{"compound": "Sr-substituted m-phase HfO2 (P21/c) with a Sr cation fraction of 3.12% and a compensating O-vacancy fraction of 1.56%", "system": "εxx = εyy = +2% referred to the polar phase's (001) plane, this phase's own lowest-energy orientation, one SQS realization, Hf31SrO63", "method": "r2SCAN+rVV10", "ρ [g/cm^3]": 9.930, "effective IR-active phonon frequency [cm⁻¹]": 339}
{"compound": "Fe-substituted m-phase ZrO2 (P21/c) with a Fe cation fraction of 18.8% and a compensating O-vacancy fraction of 4.69%", "system": "fully relaxed, single Zr26Fe6O61 SQS", "method": "r2SCAN+rVV10", "remark": "an electronic state is unsure", "ρ [g/cm^3]": 5.545, "effective IR-active phonon frequency [cm⁻¹]": 341}
{"compound": "amorphous Ru72B28", "method": "DFT-r2SCAN", "remark": "not checked against measurements; a learned potential made the glass", "density [g/cm³]": 10.73, "rough bulk modulus [GPa]": 310}
{"compound": "tetragonal (P42/nmc) HfO2 with Ti on 6.25% of the cation sites", "system": "clamped to the polar phase's (111) plane at 0% biaxial strain, in its own lowest orientation, one quasi-random Hf30Ti2O64 cell", "method": "r2SCAN+rVV10", "remark": "the tetragonal cell is distorted, and is tetragonal only on average", "ρ [g/cm^3]": 10.141, "effective IR-active phonon frequency [cm⁻¹]": 90}
{"compound": "rhombohedral MoAl5", "space_group": "R-3c", "system": "chemical (antisite) disorder, long-range order parameter S = -0.01, with 1 fully ordered and 0 fully disordered", "method": "DFT-PBEsol", "remark": "a cell changed shape, which a film might not allow", "mass density [g/cm^3]": 4.11, "volumetric strain with respect to the ideal crystal with an equal number of sites (error bar of at least 0.5 percentage points) [%]": 2.6}
{"compound": "polar orthorhombic (Pca21) HfO2 with Gd on 6.25% of the cation sites, Ti on 3.12% of the cation sites and compensating vacancies on 1.56% of the O sites", "system": "stress-free, one quasi-random Hf29Gd2TiO63 cell", "method": "r2SCAN+rVV10", "ρ [g/cm^3]": 10.136, "effective IR-active phonon frequency [cm⁻¹]": 295}
{"compound": "tetragonal (P42/nmc) HfO2 with Mg on 3.12% of the cation sites and compensating vacancies on 1.56% of the O sites", "system": "clamped to the polar phase's (111) plane at 0% biaxial strain, in its own lowest orientation, one quasi-random Hf31MgO63 cell", "method": "r2SCAN+rVV10", "remark": "the tetragonal cell is distorted, and is tetragonal only on average", "ρ [g/cm^3]": 10.305, "effective IR-active phonon frequency [cm⁻¹]": 248}
{"compound": "Sn-doped monoclinic ZrO2 (P21/c) with 3.12% of cation sites substituted", "system": "fully relaxed, single Zr31SnO64 SQS", "method": "r2SCAN+rVV10", "ρ [g/cm^3]": 5.883, "effective IR-active phonon frequency [cm⁻¹]": 349}
{"compound": "P42/nmc tetragonal ZrO2 containing 6.25% lanthanum and 6.25% niobium on the metal sites", "system": "εxx = εyy = -2% referred to the polar phase's (001) plane, this phase's own lowest-energy orientation, one SQS realization, Zr28La2Nb2O64", "method": "r2SCAN+rVV10", "ρ [g/cm^3]": 6.180, "effective IR-active phonon frequency [cm⁻¹]": 232}
{"compound": "wurtzite GaN containing 25 at.% ytterbium relative to total cations", "system": "fully relaxed, single Ga36Yb12N48 SQS", "method": "r2SCAN+rVV10", "ρ [g/cm^3]": 7.264, "effective polar phonon frequency perpendicular to c [cm⁻¹]": 515, "effective polar phonon frequency for E ∥ c [cm⁻¹]": 451}
{"compound": "RuSi", "space_group": "Pm-3m", "system": "randomly placed Ru atoms on Si sites, 6.1 per 100 lattice sites, or 12% of the Si sites", "method": "DFT-PBEsol", "mass density [g/cm^3]": 9.11, "volumetric strain with respect to the ideal crystal with an equal number of sites (error bar of at least 0.5 percentage points) [%]": 1.7}
{"compound": "wurtzite-phase GaN", "system": "(0001) film, equibiaxial strain 0% (tensile positive)", "method": "r2SCAN+rVV10", "ρ [g/cm^3]": 6.149, "effective polar phonon frequency perpendicular to c [cm⁻¹]": 557, "effective polar phonon frequency for E ∥ c [cm⁻¹]": 534}
{"compound": "t-Hf0.5Zr0.5O2:Gd (P42/nmc) with 6.25% Gd on the cation sublattice and 1.56% charge-compensating V_O on the O sublattice", "system": "εxx = εyy = +2% referred to the polar phase's (111) plane, this phase's own lowest-energy orientation, one SQS realization, Hf15Zr15Gd2O63", "method": "r2SCAN+rVV10", "remark": "the tetragonal cell is distorted, and is tetragonal only on average", "ρ [g/cm^3]": 8.109, "effective IR-active phonon frequency [cm⁻¹]": 237}
{"compound": "Zn-Ge co-doped wurtzite AlN with 8.33% Zn and 8.33% Ge on the cation sites", "system": "fully relaxed, single Al40Zn4Ge4N48 SQS", "method": "r2SCAN+rVV10", "ρ [g/cm^3]": 3.779, "effective polar phonon frequency perpendicular to c [cm⁻¹]": 647, "effective polar phonon frequency for E ∥ c [cm⁻¹]": 597}
{"compound": "cubic TiN (titanium(III) nitride)", "space_group": "Fm-3m", "system": "random substitution of titanium by silicon, c = 5.8/100 per lattice site, or 12% relative to Ti sites only", "method": "DFT-PBEsol", "mass density [g/cm^3]": 5.39, "volumetric strain with respect to the ideal crystal with an equal number of sites (error bar of at least 0.5 percentage points) [%]": -1.5}
{"compound": "monoclinic (P21/c) Hf0.5Zr0.5O2 with Sc on 6.25% of the cation sites, compensating vacancies on 1.56% of the O sites and uncompensated vacancies on 1.56% of the O sites", "system": "stress-free, one quasi-random Hf15Zr15Sc2O62 cell", "method": "r2SCAN+rVV10", "ρ [g/cm^3]": 7.693, "effective IR-active phonon frequency [cm⁻¹]": 350}
{"compound": "polar Pca2₁ ZrO2 with cation-site fractions of 6.25% La and 3.12% W", "system": "fully relaxed, single Zr29La2WO64 SQS", "method": "r2SCAN+rVV10", "ρ [g/cm^3]": 6.194, "effective IR-active phonon frequency [cm⁻¹]": 287}
{"compound": "polar orthorhombic Hf0.5Zr0.5O2 (space group Pca2_1) with 12.5% of the cations replaced by Al and 6.25% of the anions replaced by F", "system": "fully relaxed, single Hf14Zr14Al4O60F4 SQS", "method": "r2SCAN+rVV10", "remark": "a more distorted form of the stress-free polar phase is lower", "ρ [g/cm^3]": 7.685, "effective IR-active phonon frequency [cm⁻¹]": 287}
{"compound": "Ta50N32O18 (amorphous)", "system": "NM calculation", "method": "DFT-r2SCAN", "remark": "not checked against measurements; a learned potential made the glass", "ρ [g/cm^3]": 13.16, "density of states at the Fermi level [states/(eV atom)]": 0.28}
{"compound": "solid In2(C4H10N2O2)(iPr)4 (C4H10N2O2 has SMILES CN([O-])CCN(C)[O-])", "system": "molecular solid, P-1, 2 f.u. per primitive cell, assumed isostructural with the gallium analogue", "method": "rev-vdW-DF2", "remark": "the real compound may be bridged, and far less volatile", "ρ [g/cm^3]": 1.560}
{"compound": "ZrO2 (polar orthorhombic, Pca2_1) co-doped with Y on 6.25% and Gd on 6.25% of cation sites, with charge-compensating vacancies on 3.12% of the O sublattice", "system": "fully relaxed, single Zr28Y2Gd2O62 SQS", "method": "r2SCAN+rVV10", "remark": "a more distorted form of the stress-free polar phase is lower", "ρ [g/cm^3]": 6.017, "effective IR-active phonon frequency [cm⁻¹]": 283}
{"compound": "polar orthorhombic HfO2 containing Zr on 50% of the cation sites in a planar arrangement, adjacent cation planes normal to the a axis being filled in turn", "system": "relaxed lattice, Hf16Zr16O64 simulation cell", "method": "r2SCAN+rVV10", "ρ [g/cm^3]": 8.273, "effective IR-active phonon frequency [cm⁻¹]": 310}
{"compound": "orthorhombic Al3Ni5", "space_group": "Cmmm", "system": "random distribution of nickel vacancies, c = 6.2/100 per lattice site, or 10% relative to Ni sites only", "method": "DFT-PBEsol", "remark": "a cell changed shape, which a film might not allow", "mass density [g/cm^3]": 6.47, "volumetric strain with respect to the ideal crystal with an equal number of sites (error bar of at least 0.5 percentage points) [%]": -1.9}
{"compound": "Zn-Zr co-doped wurtzite GaN with 4.17% Zn and 4.17% Zr on the cation sites", "system": "fully relaxed, single Ga44Zn2Zr2N48 SQS", "method": "r2SCAN+rVV10", "ρ [g/cm^3]": 6.101, "effective polar phonon frequency perpendicular to c [cm⁻¹]": 546, "effective polar phonon frequency for E ∥ c [cm⁻¹]": 516}
{"compound": "solid Sr(C14H23)2(thf) (C14H23 has SMILES CC(C)c1cc(C(C)C)c(C(C)C)[cH-]1)", "system": "molecular crystal, space group C2/c, 2 formula units per primitive cell", "method": "rev-vdW-DF2", "ρ [g/cm^3]": 1.202, "length of the unique-axis lattice vector [angstrom]": 12.398}
{"compound": "polar orthorhombic ZrO2 (space group 29) with cation-site Be at 9.38% and compensating O vacancies on 4.69% of the O sublattice", "system": "fully relaxed, single Zr29Be3O61 SQS", "method": "r2SCAN+rVV10", "remark": "a more distorted form of the stress-free polar phase is lower", "ρ [g/cm^3]": 5.603, "effective IR-active phonon frequency [cm⁻¹]": 312}
{"compound": "Al", "space_group": "Fm-3m", "system": "randomly placed Si atoms on Al sites, 2.9 per 100 lattice sites", "method": "DFT-PBEsol", "mass density [g/cm^3]": 2.78, "volumetric strain with respect to the ideal crystal with an equal number of sites (error bar of at least 0.5 percentage points) [%]": -0.5}
{"compound": "monoclinic (P21/c) ZrO2 with Ca on 3.12% of the cation sites, compensating vacancies on 1.56% of the O sites and uncompensated vacancies on 3.12% of the O sites", "system": "stress-free, one quasi-random Zr31CaO61 cell", "method": "r2SCAN+rVV10", "remark": "only r2SCAN+rVV10 found the lowest electronic state", "ρ [g/cm^3]": 5.692}
{"compound": "tetragonal WSi2 (tungsten silicide)", "space_group": "I4/mmm", "system": "random substitution of silicon by germanium, c = 12.2/100 per lattice site, or 18% relative to Si sites only", "method": "DFT-PBEsol", "mass density [g/cm^3]": 10.4, "volumetric strain with respect to the ideal crystal with an equal number of sites (error bar of at least 0.5 percentage points) [%]": 2.2}
{"compound": "Ca-substituted m-phase HfO2 (P21/c) with a Ca cation fraction of 3.12% and a compensating O-vacancy fraction of 1.56%", "system": "εxx = εyy = +3% referred to the polar phase's (001) plane, this phase's own lowest-energy orientation, one SQS realization, Hf31CaO63", "method": "r2SCAN+rVV10", "ρ [g/cm^3]": 9.768, "effective IR-active phonon frequency [cm⁻¹]": 334}
{"compound": "hexagonal TaN (tantalum(III) nitride)", "space_group": "P-6m2", "system": "random substitution of nitrogen by hydrogen, c = 2.9/100 per lattice site, or 6% relative to N sites only", "method": "DFT-PBEsol", "mass density [g/cm^3]": 15.2, "volumetric strain with respect to the ideal crystal with an equal number of sites (error bar of at least 0.5 percentage points) [%]": 0.1}
{"compound": "P42/nmc tetragonal Hf0.5Zr0.5O2 containing 3.12% lanthanum and 3.12% tantalum on the metal sites", "system": "fully relaxed, single Hf15Zr15LaTaO64 SQS", "method": "r2SCAN+rVV10", "ρ [g/cm^3]": 8.312, "effective IR-active phonon frequency [cm⁻¹]": 169}